Simulation summary

a-Al–Si–La–Hf–O–N (18.4 at.% Al, 14.2 at.% Si, 6.3 at.% La, 2.9 at.% Hf, 31.4 at.% O and 26.7 at.% N)
functional: r²SCAN
remark: a learned potential made the glass
static dielectric constant: 12.5

a-Hf–O–N (38.3 at.% Hf, 32.1 at.% O and 29.6 at.% N)
functional: r²SCAN
remark: a learned potential made the glass
static dielectric constant: 25.3

a-Hf–Zr–Al–Si–O–N (13.5 at.% Hf, 11.2 at.% Zr, 7.7 at.% Al, 6.2 at.% Si, 36.8 at.% O and 24.5 at.% N)
functional: r²SCAN
remark: a learned potential made the glass
static dielectric constant: 21.6

amorphous La75Al25 oxynitride with 47% N
functional: r²SCAN
remark: a learned potential made the glass
static dielectric constant: 26.3

a-InGeSbTe (atomic ratio In:Ge:Sb:Te = 20:8:32:40)
functional: r²SCAN
remark: a learned potential made the glass
static dielectric constant: 34.5

a-GaSbSe (atomic ratio Ga:Sb:Se = 15:25:60)
functional: r²SCAN
remark: a learned potential made the glass
static dielectric constant: 23.3

amorphous Y71Ta29 oxide
functional: r²SCAN
remark: a learned potential made the glass
static dielectric constant: 20.2

a-Al–Hf–Zr–O–N (14.6 at.% Al, 12.3 at.% Hf, 10.5 at.% Zr, 53.3 at.% O and 9.4 at.% N)
functional: r²SCAN
remark: a learned potential made the glass
static dielectric constant: 16.6

a-B₂₀.₅Al₁₂Si₆.₂O₆₁.₂
functional: r²SCAN
remark: a learned potential made the glass
static dielectric constant: 4.75

a-Zr–Al–Sc–O–N (32.1 at.% Zr, 5.2 at.% Al, 2.4 at.% Sc, 30.2 at.% O and 30.2 at.% N)
functional: r²SCAN
remark: a learned potential made the glass
static dielectric constant: 28.0

a-SiNOH (atomic ratio Si:N:O:H = 44:34:8:14, 2.745 g/cc)
functional: r²SCAN
remark: a learned potential made the glass
static dielectric constant: 9.13

a-Si₂₆.₅P₅.₈O₆₇.₆
functional: r²SCAN
remark: a learned potential made the glass
static dielectric constant: 4.06